Al3Y (Pm-3m), on the lattice of Mg3Y by SCAN → theoretical band gap 0.00 eV
cubic WV₄Ti (#216), under biaxial strain of +2% in the (001) plane, other dimensions fixed by GGA-PBEsol → lowest optical phonon at the zone centre (negative if imaginary) 143.2 cm⁻¹
monoclinic CoPS₄ (#12) by LDA → theoretical band gap 0.88 eV
orthorhombic AlScN₂ (#26), under uniaxial strain of +0.75% in the [010] direction by HSE06 → theoretical smallest direct gap 3.300 eV